Computed values

Q: What does LAK on r2SCAN geometries give for an O vacancy holding one H (charge 0; as H on metal; the missing O was bonded to 1 In, 1 Ga and 1 Zn; nearest metals In at 1.8 Å, Zn at 2.0 Å, Ga at 2.3 Å, In at 3.7 Å and Zn at 4.1 Å) in amorphous InGaZnO4 of low density (4.75 g/cm³) (remark: not checked against measurements; a learned potential made the glass; this form is never the stable one in HSE06)?
A: The square root of the second central moment of the full EPR spectrum due to In, Ga and H hyperfine interactions is 462.6 mT, the overall ESR hyperfine broadening from In, Ga and H nuclei (standard deviation σ, single dominant nucleus excluded) is 24.2 mT and the fractional spin participation ratio in a supercell of approximately 170 atoms is 0.042.